At the DFT-PBEsol level, CaRh2Ge2 (space group I4/mmm) shows an atomic volume of 17.5 Å3/atom.
At the hybrid DFT (HSE06) level, trigonal SrOs2O6 (space group P-31m) (+1.5% biaxial strain in the (0001) plane) shows a total energy per atom referenced to zero strain of 5.769 meV per atom and an average of the two in-plane principal stresses (tension taken as positive) of 4.458 GPa.
At the DFT (r2SCAN) level, triclinic Bi2Te3S (space group P1) shows a frequency of the highest optical mode at Γ in the computed cell of 321.0 cm⁻¹.
According to SG4, monoclinic AgCuSn (space group Cc) (on the lattice of AgCuAl) has an electronic DOS in a window of about ±0.2 eV centered on the Fermi energy of 0.255 states/eV per atom.
According to DFT (r2SCAN), hexagonal Mg4IrAgGe2 (space group P-6m2) has a calculated bandgap energy of 0.00 eV.
At the AM05 level, rhombohedral barium hexafluoroplatinate (BaPtF6) (space group R-3m) shows an atomic volume of 14.9 Å3/atom.
At the r2SCAN+D3(BJ) level, orthorhombic BeCd2S2Se (space group Imm2) (remark: doubtful: it includes the strain energy of another functional's geometry) shows an E_form of -0.82 eV/atom.
At the PET-OMat-S (machine-learned potential) level, tetragonal Al4P3As (space group P-4m2) (-1.6% uniaxial strain along [100]) shows an atomic volume of 21.3 Å3/atom.